Calculated properties

amorphous ZrO2, over 5 cells of 108 atoms
functional: PBE0-D3(BJ) on r2SCAN+rVV10 geometries
remark: a learned potential made the glass
computed median energy gap at the Gamma point, counting tail states: 5.90 eV